Calculated properties

At the r²SCAN molecular dynamics level, the recoil ejection of Br from the surface of amorphous HfO2 with 6.7 OH per nm², then modified (OH replaced by Br: 3.3 per nm²) (kick along the outward normal to the Br atom, which has 2 Br-Hf bonds to the surface and lies 2.00 Å below the highest atom, 1.19 nm² cell at 0 K, one trajectory after a recoil of 6.526 eV) (remark: a learned potential made the glass) shows a greatest force pulling the Br back of 2.13 eV/Å, a rise of the Br at the greatest force of 0.68 Å, an angle of its flight from the normal (as the Br comes clear) of 7 degrees, a kinetic energy of its lateral motion (as the Br comes clear) of 0.03 eV, a kinetic energy of the slab (as the Br comes clear) of 0.20 eV and a largest displacement in the slab (as the Br comes clear) of 0.65 Å.